Relaxed structures from a DFT study of these cases:
- interstitial O in Al2Y (Fd-3m)
- interstitial O next to a vacancy of Y in Al2Y (Fd-3m)
- interstitial O next to a vacancy of Al in Al2Y (Fd-3m)

They can include metastable forms and reference structures, such as a clean host or a free molecule. Learned potentials proposed many of the starting structures, and made any amorphous part.

A periodic cell (Al128OY64), relaxed in r2SCAN:
193
Lattice="0 -15.7097 0 -15.7097 0 0 0 0 -15.7097" pbc="T T T"
Y -11.788 -15.705 -15.707
Y -15.705 -11.788 -15.707
Y -7.86 -11.776 -15.707
Y -11.776 -7.86 -15.707
Al -12.865 -12.865 -14.825
Al -10.7 -10.7 -14.825
Al -14.774 -14.774 -14.721
Al -6.894 -14.714 -14.725
Al -4.917 -12.76 -14.727
Al -2.938 -10.804 -14.727
Al -0.961 -8.851 -14.725
Al -8.79 -8.79 -14.721
Al -14.714 -6.894 -14.725
Al -6.851 -6.851 -14.74
Al -12.76 -4.917 -14.727
Al -4.904 -4.904 -14.729
Al -2.951 -2.951 -14.729
Al -10.804 -2.938 -14.727
Al -8.851 -0.961 -14.725
Al -1.004 -1.004 -14.74
O -11.782 -11.782 -13.807
Y -1.984 -13.759 -13.747
Y -9.928 -13.636 -13.736
Y -13.636 -9.928 -13.736
Y -5.871 -9.805 -13.747
Y -9.805 -5.871 -13.747
Y -1.953 -5.902 -13.746
Y -13.759 -1.984 -13.747
Y -5.902 -1.953 -13.746
Al -12.833 -14.79 -12.759
Al -4.924 -14.725 -12.764
Al -14.79 -12.833 -12.759
Al -6.882 -12.76 -12.76
Al -0.973 -10.805 -12.76
Al -8.775 -10.732 -12.759
Al -10.732 -8.775 -12.759
Al -2.931 -8.84 -12.764
Al -12.76 -6.882 -12.76
Al -4.895 -6.865 -12.765
Al -14.725 -4.924 -12.764
Al -6.865 -4.895 -12.765
Al -0.989 -2.96 -12.765
Al -8.84 -2.931 -12.764
Al -10.805 -0.973 -12.76
Al -2.96 -0.989 -12.765
Y -7.877 -15.688 -11.792
Y -3.927 -11.782 -11.78
Y -15.688 -7.877 -11.792
Y -7.824 -7.824 -11.776
Y -11.782 -3.927 -11.78
Y -3.927 -3.927 -11.784
Y -0.031 -0.031 -11.776
Y -11.782 -11.782 -11.603
Al -10.809 -14.728 -10.795
Al -2.957 -14.731 -10.8
Al -8.837 -12.756 -10.795
Al -0.99 -12.775 -10.795
Al -14.728 -10.809 -10.795
Al -6.865 -10.79 -10.795
Al -12.756 -8.837 -10.795
Al -4.898 -8.834 -10.8
Al -10.79 -6.865 -10.795
Al -2.935 -6.876 -10.801
Al -8.834 -4.898 -10.8
Al -0.979 -4.92 -10.801
Al -14.731 -2.957 -10.8
Al -6.876 -2.935 -10.801
Al -12.775 -0.99 -10.795
Al -4.92 -0.979 -10.801
Y -13.766 -13.766 -9.805
Y -5.895 -13.744 -9.817
Y -9.799 -9.799 -9.805
Y -1.96 -9.821 -9.817
Y -13.744 -5.895 -9.817
Y -5.883 -5.883 -9.817
Y -9.821 -1.96 -9.817
Y -1.971 -1.971 -9.817
Al -8.837 -14.728 -8.834
Al -0.991 -14.735 -8.833
Al -10.79 -12.775 -8.787
Al -2.951 -12.768 -8.831
Al -12.775 -10.79 -8.787
Al -4.904 -10.797 -8.831
Al -14.728 -8.837 -8.834
Al -6.863 -8.829 -8.833
Al -8.829 -6.863 -8.833
Al -0.979 -6.876 -8.838
Al -10.797 -4.904 -8.831
Al -2.943 -4.912 -8.838
Al -12.768 -2.951 -8.831
Al -4.912 -2.943 -8.838
Al -14.735 -0.991 -8.833
Al -6.876 -0.979 -8.838
Y -7.853 -11.779 -7.851
Y -0.002 -11.786 -7.851
Y -11.779 -7.853 -7.851
Y -3.924 -7.854 -7.855
Y -7.854 -3.924 -7.855
Y -0.001 -3.931 -7.855
Y -11.786 -0.002 -7.851
Y -3.931 -0.001 -7.855
Al -14.734 -14.734 -6.872
Al -6.874 -14.727 -6.873
Al -12.77 -12.77 -6.863
Al -4.91 -12.763 -6.872
Al -10.795 -10.795 -6.863
Al -2.945 -10.801 -6.872
Al -8.831 -8.831 -6.872
Al -0.981 -8.838 -6.873
Al -14.727 -6.874 -6.873
Al -6.868 -6.868 -6.872
Al -12.763 -4.91 -6.872
Al -4.908 -4.908 -6.873
Al -10.801 -2.945 -6.872
Al -2.947 -2.947 -6.873
Al -8.838 -0.981 -6.873
Al -0.987 -0.987 -6.872
Y -9.815 -13.75 -5.888
Y -1.966 -13.748 -5.891
Y -13.75 -9.815 -5.888
Y -5.889 -9.816 -5.891
Y -9.816 -5.889 -5.891
Y -1.963 -5.892 -5.891
Y -13.748 -1.966 -5.891
Y -5.892 -1.963 -5.891
Al -12.768 -14.735 -4.911
Al -4.911 -14.728 -4.91
Al -14.735 -12.768 -4.911
Al -6.87 -12.763 -4.909
Al -8.83 -10.797 -4.911
Al -0.985 -10.802 -4.909
Al -10.797 -8.83 -4.911
Al -2.943 -8.836 -4.91
Al -12.763 -6.87 -4.909
Al -4.906 -6.871 -4.91
Al -14.728 -4.911 -4.91
Al -6.871 -4.906 -4.91
Al -8.836 -2.943 -4.91
Al -0.984 -2.949 -4.91
Al -10.802 -0.985 -4.909
Al -2.949 -0.984 -4.91
Y -11.782 -11.782 -3.946
Y -3.927 -11.782 -3.927
Y -0.002 -7.853 -3.933
Y -7.848 -7.848 -3.928
Y -11.782 -3.927 -3.927
Y -3.927 -3.927 -3.931
Y -7.853 -0.002 -3.933
Y -0.007 -0.007 -3.928
Al -10.802 -14.73 -2.951
Al -8.835 -12.763 -2.951
Al -14.73 -10.802 -2.951
Al -12.763 -8.835 -2.951
Al -2.951 -14.73 -2.947
Al -0.987 -12.767 -2.946
Al -6.868 -10.798 -2.946
Al -4.904 -8.835 -2.947
Al -10.798 -6.868 -2.946
Al -2.941 -6.875 -2.947
Al -8.835 -4.904 -2.947
Al -0.98 -4.914 -2.947
Al -14.73 -2.951 -2.947
Al -6.875 -2.941 -2.947
Al -12.767 -0.987 -2.946
Al -4.914 -0.98 -2.947
Y -13.754 -13.754 -1.989
Y -5.895 -13.744 -1.962
Y -9.811 -9.811 -1.989
Y -1.96 -9.821 -1.962
Y -13.744 -5.895 -1.962
Y -5.882 -5.882 -1.967
Y -9.821 -1.96 -1.962
Y -1.973 -1.973 -1.967
Al -8.841 -14.724 -0.986
Al -0.997 -14.739 -0.988
Al -10.801 -12.763 -1.04
Al -2.949 -12.766 -0.982
Al -12.763 -10.801 -1.04
Al -4.906 -10.799 -0.982
Al -14.724 -8.841 -0.986
Al -6.857 -8.826 -0.988
Al -8.826 -6.857 -0.988
Al -0.974 -6.881 -0.982
Al -10.799 -4.906 -0.982
Al -2.944 -4.91 -0.982
Al -12.766 -2.949 -0.982
Al -4.91 -2.944 -0.982
Al -14.739 -0.997 -0.988
Al -6.881 -0.974 -0.982
Y -3.919 -7.854 -0.003
Y -7.854 -3.919 -0.003
Y -0.001 -3.936 -0.003
Y -3.936 -0.001 -0.003

A periodic cell (Al128OY63), relaxed in r2SCAN:
192
Lattice="0 -15.7097 0 -15.7097 0 0 0 0 -15.7097" pbc="T T T"
Y -11.783 -15.707 -15.705
Y -3.944 -7.854 -15.693
Y -7.856 -3.937 -15.698
Al -14.754 -6.858 -14.754
Al -14.724 -14.722 -14.724
Al -6.871 -14.733 -14.732
Al -12.76 -12.758 -14.716
Al -4.907 -12.767 -14.73
Al -10.812 -10.808 -14.731
Al -2.956 -10.799 -14.727
Al -8.845 -8.839 -14.708
Al -0.997 -8.838 -14.737
Al -6.889 -6.877 -14.703
Al -12.774 -4.9 -14.742
Al -4.919 -4.91 -14.718
Al -10.8 -2.949 -14.728
Al -2.948 -2.944 -14.726
Al -8.839 -0.984 -14.731
Al -0.982 -0.981 -14.727
Y -13.767 -9.832 -13.767
Y -1.969 -5.884 -13.751
Y -5.883 -1.956 -13.754
Y -9.825 -13.736 -13.734
Y -1.965 -13.75 -13.748
Y -5.932 -9.804 -13.705
Y -9.809 -5.921 -13.72
Y -13.749 -1.965 -13.749
Al -10.906 -8.821 -12.879
Al -12.756 -14.706 -12.756
Al -4.905 -14.733 -12.767
Al -14.716 -12.758 -12.76
Al -6.859 -12.782 -12.778
Al -8.821 -10.849 -12.819
Al -0.988 -10.805 -12.767
Al -2.968 -8.837 -12.763
Al -12.823 -6.871 -12.823
Al -14.742 -4.9 -12.774
Al -6.875 -4.907 -12.763
Al -8.837 -2.951 -12.762
Al -0.985 -2.944 -12.763
Al -10.804 -0.974 -12.767
Al -2.944 -0.983 -12.762
Al -4.934 -6.877 -12.748
Y -15.705 -15.707 -11.783
Y -3.916 -11.793 -11.789
Y -0.035 -7.848 -11.802
Y -11.785 -3.915 -11.785
Y -3.939 -3.937 -11.781
Y -7.843 -0.015 -11.794
Y -11.66 -11.645 -11.66
Y -8.166 -8.083 -11.472
Al -12.879 -8.821 -10.906
Al -10.904 -6.812 -10.904
Al -10.804 -14.709 -10.804
Al -2.944 -14.733 -10.798
Al -8.809 -12.807 -10.828
Al -0.98 -12.772 -10.804
Al -14.731 -10.808 -10.812
Al -6.818 -10.849 -10.816
Al -4.929 -8.839 -10.792
Al -2.96 -6.874 -10.799
Al -8.837 -4.873 -10.8
Al -0.984 -4.911 -10.8
Al -6.875 -2.951 -10.8
Al -14.728 -2.949 -10.8
Al -12.767 -0.974 -10.804
Al -4.907 -0.984 -10.799
Y -13.734 -13.736 -9.825
Y -5.903 -13.736 -9.812
Y -1.964 -9.824 -9.819
O -9.819 -7.845 -9.819
Y -13.72 -5.921 -9.809
Y -5.917 -5.921 -9.828
Y -1.964 -1.968 -9.819
Y -9.819 -1.937 -9.819
Al -8.833 -14.709 -8.833
Al -0.983 -14.733 -8.839
Al -10.828 -12.807 -8.809
Al -2.947 -12.772 -8.833
Al -12.819 -10.849 -8.821
Al -4.906 -10.808 -8.825
Al -14.708 -8.839 -8.845
Al -0.968 -6.874 -8.839
Al -10.8 -4.873 -8.837
Al -2.944 -4.911 -8.837
Al -12.762 -2.951 -8.837
Al -4.909 -2.949 -8.838
Al -14.731 -0.984 -8.839
Al -6.87 -0.974 -8.833
Al -6.758 -8.821 -8.731
Al -8.734 -6.812 -8.734
Y -11.472 -8.083 -8.166
Y -7.977 -11.645 -7.977
Y -3.932 -15.707 -7.854
Y -15.698 -3.937 -7.856
Y -7.853 -3.915 -7.853
Y -0.012 -11.793 -7.848
Y -3.893 -7.848 -7.836
Y -11.794 -0.015 -7.843
Al -14.732 -14.733 -6.871
Al -6.882 -14.706 -6.882
Al -12.778 -12.782 -6.859
Al -4.921 -12.758 -6.878
Al -2.939 -10.805 -6.87
Al -0.96 -8.837 -6.875
Al -14.703 -6.877 -6.889
Al -12.763 -4.907 -6.875
Al -4.895 -4.9 -6.863
Al -10.8 -2.951 -6.875
Al -2.943 -2.944 -6.874
Al -8.833 -0.974 -6.87
Al -0.983 -0.983 -6.875
Al -10.816 -10.849 -6.818
Al -8.731 -8.821 -6.758
Al -6.814 -6.871 -6.814
Y -9.812 -13.736 -5.903
Y -1.962 -13.75 -5.889
Y -13.705 -9.804 -5.932
Y -5.87 -9.832 -5.87
Y -9.828 -5.921 -5.917
Y -1.958 -5.884 -5.886
Y -13.754 -1.956 -5.883
Y -5.888 -1.965 -5.888
Al -12.767 -14.733 -4.905
Al -4.913 -14.722 -4.913
Al -14.73 -12.767 -4.907
Al -6.878 -12.758 -4.921
Al -8.825 -10.808 -4.906
Al -0.971 -10.799 -4.91
Al -10.792 -8.839 -4.929
Al -2.93 -8.838 -4.9
Al -12.748 -6.877 -4.934
Al -4.883 -6.858 -4.883
Al -14.718 -4.91 -4.919
Al -6.863 -4.9 -4.895
Al -8.838 -2.949 -4.909
Al -0.98 -2.944 -4.911
Al -10.799 -0.984 -4.907
Al -2.945 -0.981 -4.91
Y -7.854 -15.707 -3.932
Y -11.789 -11.793 -3.916
Y -3.925 -11.786 -3.925
Y -15.693 -7.854 -3.944
Y -7.836 -7.848 -3.893
Y -11.781 -3.937 -3.939
Y -3.917 -3.918 -3.917
Y -0.002 -0.002 -3.926
Al -14.727 -10.799 -2.956
Al -12.763 -8.837 -2.968
Al -10.799 -6.874 -2.96
Al -10.798 -14.733 -2.944
Al -2.945 -14.726 -2.945
Al -8.833 -12.772 -2.947
Al -0.981 -12.763 -2.947
Al -6.87 -10.805 -2.939
Al -4.9 -8.838 -2.93
Al -2.939 -6.873 -2.939
Al -8.837 -4.911 -2.944
Al -0.981 -4.909 -2.946
Al -14.726 -2.944 -2.948
Al -6.874 -2.944 -2.943
Al -12.762 -0.983 -2.944
Al -4.91 -0.981 -2.945
Y -13.748 -13.75 -1.965
Y -5.889 -13.75 -1.962
Y -9.819 -9.824 -1.964
Y -1.964 -9.816 -1.964
Y -13.751 -5.884 -1.969
Y -5.886 -5.884 -1.958
Y -9.819 -1.968 -1.964
Y -1.964 -1.959 -1.964
Al -8.839 -14.733 -0.983
Al -0.982 -14.726 -0.982
Al -10.804 -12.772 -0.98
Al -2.947 -12.763 -0.981
Al -12.767 -10.805 -0.988
Al -4.91 -10.799 -0.971
Al -14.737 -8.838 -0.997
Al -6.875 -8.837 -0.96
Al -8.839 -6.874 -0.968
Al -0.988 -6.873 -0.988
Al -10.8 -4.911 -0.984
Al -2.946 -4.909 -0.981
Al -12.763 -2.944 -0.985
Al -4.911 -2.944 -0.98
Al -14.727 -0.981 -0.982
Al -6.875 -0.983 -0.983
Y -7.848 -11.793 -0.012
Y -0.003 -11.786 -0.003
Y -11.802 -7.848 -0.035
Y -0.01 -3.918 -0.01
Y -3.926 -0.002 -0.002

A periodic cell (Al128OY63), relaxed in r2SCAN:
192
Lattice="0 -15.7097 0 -15.7097 0 0 0 0 -15.7097" pbc="T T T"
Y -11.779 -15.707 -15.706
Y -15.707 -11.779 -15.706
Y -3.937 -7.854 -15.706
Y -7.854 -3.937 -15.706
Al -10.789 -10.789 -14.759
Al -14.719 -14.719 -14.717
Al -6.864 -14.738 -14.738
Al -12.754 -12.754 -14.731
Al -4.902 -12.771 -14.74
Al -2.953 -10.796 -14.737
Al -8.833 -8.833 -14.725
Al -0.992 -8.832 -14.734
Al -14.738 -6.864 -14.738
Al -6.885 -6.885 -14.71
Al -12.771 -4.902 -14.74
Al -4.917 -4.917 -14.722
Al -10.796 -2.953 -14.737
Al -2.944 -2.944 -14.726
Al -8.832 -0.992 -14.734
Al -0.979 -0.979 -14.725
Y -1.972 -5.883 -13.751
Y -5.883 -1.972 -13.751
Y -9.808 -13.749 -13.743
Y -1.961 -13.746 -13.747
Y -13.749 -9.808 -13.743
Y -5.909 -9.818 -13.735
Y -9.818 -5.909 -13.735
Y -13.746 -1.961 -13.747
Al -12.743 -14.712 -12.751
Al -4.897 -14.736 -12.771
Al -6.855 -12.788 -12.785
Al -14.712 -12.743 -12.751
Al -8.8 -10.828 -12.823
Al -0.991 -10.791 -12.774
Al -10.828 -8.8 -12.823
Al -2.967 -8.833 -12.769
Al -12.788 -6.855 -12.785
Al -4.937 -6.884 -12.754
Al -14.736 -4.897 -12.771
Al -6.884 -4.937 -12.754
Al -8.833 -2.967 -12.769
Al -0.982 -2.938 -12.763
Al -10.791 -0.991 -12.774
Al -2.938 -0.982 -12.763
Y -15.695 -15.695 -11.778
Y -3.921 -11.792 -11.793
Y -11.665 -11.665 -11.81
Y -0.045 -7.82 -11.8
Y -11.792 -3.921 -11.793
Y -3.932 -3.932 -11.781
Y -7.82 -0.045 -11.8
Y -7.991 -7.991 -11.649
Al -10.718 -14.814 -10.814
Al -2.939 -14.729 -10.799
Al -8.778 -12.848 -10.833
Al -0.977 -12.764 -10.802
Al -6.835 -10.837 -10.831
Al -14.814 -10.718 -10.814
Al -12.848 -8.778 -10.833
Al -4.933 -8.836 -10.803
Al -2.965 -6.865 -10.801
Al -10.837 -6.835 -10.831
Al -8.836 -4.933 -10.803
Al -0.989 -4.897 -10.8
Al -6.865 -2.965 -10.801
Al -14.729 -2.939 -10.799
Al -12.764 -0.977 -10.802
Al -4.897 -0.989 -10.8
Y -13.678 -13.678 -9.824
Y -5.895 -13.742 -9.819
Y -1.991 -9.806 -9.819
Y -13.742 -5.895 -9.819
Y -5.908 -5.908 -9.82
Y -9.806 -1.991 -9.819
Y -1.956 -1.956 -9.818
O -12.039 -12.039 -9.707
Al -8.803 -14.758 -8.854
Al -14.758 -8.803 -8.854
Al -0.976 -14.723 -8.834
Al -2.954 -12.764 -8.836
Al -4.927 -10.803 -8.836
Al -6.831 -8.808 -8.804
Al -0.993 -6.853 -8.828
Al -8.808 -6.831 -8.804
Al -10.803 -4.927 -8.836
Al -2.947 -4.902 -8.836
Al -12.764 -2.954 -8.836
Al -4.902 -2.947 -8.836
Al -14.723 -0.976 -8.834
Al -6.853 -0.993 -8.828
Al -10.737 -12.879 -8.746
Al -12.879 -10.737 -8.746
Y -7.969 -11.659 -7.974
Y -11.659 -7.969 -7.974
Y -3.929 -15.704 -7.853
Y -15.704 -3.929 -7.853
Y -0.021 -11.789 -7.848
Y -3.917 -7.843 -7.843
Y -7.843 -3.917 -7.843
Y -11.789 -0.021 -7.848
Al -14.736 -14.736 -6.857
Al -6.877 -14.714 -6.88
Al -4.93 -12.754 -6.884
Al -2.959 -10.8 -6.87
Al -0.985 -8.833 -6.869
Al -14.714 -6.877 -6.88
Al -6.858 -6.858 -6.853
Al -12.754 -4.93 -6.884
Al -4.903 -4.903 -6.868
Al -10.8 -2.959 -6.87
Al -2.943 -2.943 -6.874
Al -8.833 -0.985 -6.869
Al -0.98 -0.98 -6.868
Al -12.781 -12.781 -6.777
Al -10.822 -10.822 -6.819
Al -8.805 -8.805 -6.824
Y -9.824 -13.733 -5.897
Y -1.965 -13.748 -5.888
Y -13.733 -9.824 -5.897
Y -5.906 -9.819 -5.904
Y -9.819 -5.906 -5.904
Y -1.966 -5.883 -5.887
Y -13.748 -1.965 -5.888
Y -5.883 -1.966 -5.887
Al -12.772 -14.739 -4.891
Al -4.915 -14.722 -4.916
Al -14.739 -12.772 -4.891
Al -6.884 -12.754 -4.931
Al -8.842 -10.8 -4.917
Al -0.987 -10.799 -4.907
Al -10.8 -8.842 -4.917
Al -2.946 -8.836 -4.908
Al -12.754 -6.884 -4.931
Al -4.905 -6.868 -4.902
Al -14.722 -4.915 -4.916
Al -6.868 -4.905 -4.902
Al -8.836 -2.946 -4.908
Al -0.981 -2.945 -4.909
Al -10.799 -0.987 -4.907
Al -2.945 -0.981 -4.909
Y -7.854 -15.707 -3.937
Y -11.787 -11.787 -3.893
Y -3.934 -11.782 -3.934
Y -15.707 -7.854 -3.937
Y -7.843 -7.843 -3.908
Y -11.782 -3.934 -3.934
Y -3.923 -3.923 -3.922
Y -0.011 -0.011 -3.913
Al -8.834 -12.767 -2.955
Al -6.87 -10.8 -2.956
Al -12.767 -8.834 -2.955
Al -10.8 -6.87 -2.956
Al -10.798 -14.733 -2.942
Al -2.946 -14.727 -2.945
Al -0.986 -12.763 -2.941
Al -14.733 -10.798 -2.942
Al -4.908 -8.836 -2.945
Al -2.945 -6.873 -2.944
Al -8.836 -4.908 -2.945
Al -0.982 -4.91 -2.946
Al -14.727 -2.946 -2.945
Al -6.873 -2.945 -2.944
Al -12.763 -0.986 -2.941
Al -4.91 -0.982 -2.946
Y -13.751 -13.751 -1.955
Y -5.888 -13.75 -1.969
Y -9.813 -9.813 -1.967
Y -1.965 -9.818 -1.964
Y -13.75 -5.888 -1.969
Y -5.887 -5.887 -1.963
Y -9.818 -1.965 -1.964
Y -1.963 -1.963 -1.961
Al -8.834 -14.733 -0.985
Al -0.98 -14.724 -0.977
Al -10.797 -12.77 -0.98
Al -2.946 -12.763 -0.983
Al -12.77 -10.797 -0.98
Al -4.91 -10.801 -0.987
Al -14.733 -8.834 -0.985
Al -6.869 -8.834 -0.977
Al -8.834 -6.869 -0.977
Al -0.987 -6.872 -0.985
Al -10.801 -4.91 -0.987
Al -2.947 -4.91 -0.982
Al -12.763 -2.946 -0.983
Al -4.91 -2.947 -0.982
Al -14.724 -0.98 -0.977
Al -6.872 -0.987 -0.985
Y -7.846 -11.791 -0.022
Y -11.791 -7.846 -0.022
Y -0.004 -3.922 -0.003
Y -3.922 -0.004 -0.003

A periodic cell (Al127OY64), relaxed in r2SCAN:
192
Lattice="0 -15.7097 0 -15.7097 0 0 0 0 -15.7097" pbc="T T T"
Y -7.89 -11.801 -15.678
Y -3.931 -0.001 -15.706
Al -12.861 -12.713 -14.794
Al -14.697 -14.721 -14.697
Al -6.902 -14.727 -14.712
Al -4.927 -12.768 -14.723
Al -10.809 -10.788 -14.734
Al -2.963 -10.798 -14.731
Al -8.837 -8.834 -14.729
Al -0.997 -8.828 -14.738
Al -14.737 -6.87 -14.737
Al -6.876 -6.873 -14.729
Al -12.771 -4.909 -14.739
Al -4.913 -4.908 -14.73
Al -10.801 -2.955 -14.739
Al -2.951 -2.944 -14.731
Al -8.855 -0.984 -14.728
Al -0.983 -0.985 -14.732
Y -13.77 -9.81 -13.77
Y -9.817 -5.891 -13.753
Y -1.97 -5.891 -13.752
Y -13.753 -1.987 -13.753
Y -1.973 -13.749 -13.749
Y -5.898 -9.82 -13.746
Y -5.899 -1.957 -13.745
Y -10.028 -13.752 -13.578
Al -14.794 -12.713 -12.861
Al -4.923 -14.727 -12.761
Al -6.893 -12.764 -12.759
Al -8.842 -10.798 -12.759
Al -0.993 -10.794 -12.78
Al -10.788 -8.773 -12.78
Al -2.955 -8.832 -12.77
Al -12.773 -6.859 -12.773
Al -4.913 -6.871 -12.764
Al -14.739 -4.909 -12.771
Al -6.872 -4.909 -12.765
Al -8.85 -2.943 -12.763
Al -0.988 -2.947 -12.768
Al -2.952 -0.983 -12.766
Al -10.816 -1.047 -12.749
Y -7.878 -15.698 -11.785
O -11.754 -13.71 -11.754
Y -3.927 -11.783 -11.783
Y -11.795 -11.594 -11.795
Y -7.855 -7.85 -11.78
Y -0.003 -7.849 -11.789
Y -11.788 -3.944 -11.788
Y -3.934 -3.926 -11.784
Y -0.04 -0.016 -11.789
Al -10.753 -14.829 -10.753
Al -2.94 -14.729 -10.801
Al -0.958 -12.764 -10.804
Al -14.734 -10.788 -10.809
Al -6.866 -10.796 -10.79
Al -12.78 -8.773 -10.788
Al -4.905 -8.834 -10.798
Al -10.797 -6.86 -10.797
Al -2.946 -6.874 -10.803
Al -8.834 -4.911 -10.802
Al -0.989 -4.911 -10.802
Al -14.739 -2.955 -10.801
Al -6.873 -2.944 -10.802
Al -12.749 -1.047 -10.816
Al -4.912 -0.981 -10.8
Al -8.767 -12.75 -10.724
Y -13.578 -13.752 -10.028
Y -5.868 -13.748 -9.808
Y -9.801 -9.812 -9.801
Y -1.961 -9.819 -9.819
Y -13.753 -5.891 -9.817
Y -5.891 -5.891 -9.818
Y -9.805 -1.995 -9.805
Y -1.964 -1.966 -9.818
Al -0.954 -14.728 -8.86
Al -14.728 -0.984 -8.855
Al -8.811 -14.718 -8.811
Al -2.927 -12.766 -8.84
Al -10.724 -12.75 -8.767
Al -12.759 -10.798 -8.842
Al -4.897 -10.8 -8.834
Al -14.729 -8.834 -8.837
Al -6.865 -8.834 -8.83
Al -8.833 -6.873 -8.833
Al -0.985 -6.875 -8.838
Al -10.802 -4.911 -8.834
Al -2.947 -4.911 -8.837
Al -12.763 -2.943 -8.85
Al -4.91 -2.946 -8.837
Al -6.864 -0.984 -8.832
Y -11.785 -15.698 -7.878
Y -15.678 -11.801 -7.89
Y -3.926 -7.856 -7.855
Y -11.78 -7.85 -7.855
Y -0.006 -3.936 -7.853
Y -3.921 -0.004 -7.855
Y -7.821 -11.777 -7.821
Y -7.849 -3.929 -7.849
Al -14.712 -14.727 -6.902
Al -6.857 -14.736 -6.857
Al -12.759 -12.764 -6.893
Al -4.893 -12.766 -6.866
Al -10.79 -10.796 -6.866
Al -2.934 -10.804 -6.877
Al -8.83 -8.834 -6.865
Al -0.98 -8.84 -6.878
Al -14.729 -6.873 -6.876
Al -6.87 -6.872 -6.87
Al -12.765 -4.909 -6.872
Al -4.908 -4.91 -6.872
Al -10.802 -2.944 -6.873
Al -2.944 -2.946 -6.874
Al -8.832 -0.984 -6.864
Al -0.973 -0.983 -6.882
Y -9.808 -13.748 -5.868
Y -1.949 -13.748 -5.904
Y -13.746 -9.82 -5.898
Y -5.883 -9.817 -5.883
Y -9.818 -5.891 -5.891
Y -1.965 -5.893 -5.893
Y -13.745 -1.957 -5.899
Y -5.885 -1.965 -5.885
Al -12.761 -14.727 -4.923
Al -4.902 -14.73 -4.902
Al -14.723 -12.768 -4.927
Al -6.866 -12.766 -4.893
Al -8.834 -10.8 -4.897
Al -0.979 -10.805 -4.924
Al -10.798 -8.834 -4.905
Al -2.944 -8.84 -4.914
Al -12.764 -6.871 -4.913
Al -4.91 -6.874 -4.91
Al -14.73 -4.908 -4.913
Al -6.872 -4.91 -4.908
Al -8.837 -2.946 -4.91
Al -0.981 -2.946 -4.914
Al -10.8 -0.981 -4.912
Al -2.942 -0.981 -4.91
Y -11.783 -11.783 -3.927
Y -3.928 -11.787 -3.928
Y -7.855 -7.856 -3.926
Y -0.003 -7.855 -3.935
Y -11.784 -3.926 -3.934
Y -3.928 -3.929 -3.928
Y -15.706 -0.001 -3.931
Y -7.855 -0.004 -3.921
Al -0.985 -12.768 -2.957
Al -14.731 -10.798 -2.963
Al -12.77 -8.832 -2.955
Al -0.986 -4.908 -2.951
Al -14.731 -2.944 -2.951
Al -12.766 -0.983 -2.952
Al -10.801 -14.729 -2.94
Al -2.943 -14.733 -2.943
Al -8.84 -12.766 -2.927
Al -6.877 -10.804 -2.934
Al -4.914 -8.84 -2.944
Al -10.803 -6.874 -2.946
Al -2.949 -6.872 -2.949
Al -8.837 -4.911 -2.947
Al -6.874 -2.946 -2.944
Al -4.91 -0.981 -2.942
Y -13.749 -13.749 -1.973
Y -9.819 -9.819 -1.961
Y -1.978 -9.813 -1.978
Y -13.752 -5.891 -1.97
Y -5.893 -5.893 -1.965
Y -9.818 -1.966 -1.964
Y -1.966 -1.962 -1.966
Y -5.904 -13.748 -1.949
Al -8.86 -14.728 -0.954
Al -0.974 -14.723 -0.974
Al -10.804 -12.764 -0.958
Al -2.957 -12.768 -0.985
Al -12.78 -10.794 -0.993
Al -4.924 -10.805 -0.979
Al -14.738 -8.828 -0.997
Al -6.878 -8.84 -0.98
Al -8.838 -6.875 -0.985
Al -0.989 -6.87 -0.989
Al -10.802 -4.911 -0.989
Al -2.951 -4.908 -0.986
Al -12.768 -2.947 -0.988
Al -4.914 -2.946 -0.981
Al -14.732 -0.985 -0.983
Al -6.882 -0.983 -0.973
Y -0.046 -11.757 -0.046
Y -3.935 -7.855 -0.003
Y -11.789 -7.849 -0.003
Y -7.853 -3.936 -0.006
Y -0.007 -3.927 -0.007
Y -11.789 -0.016 -0.04
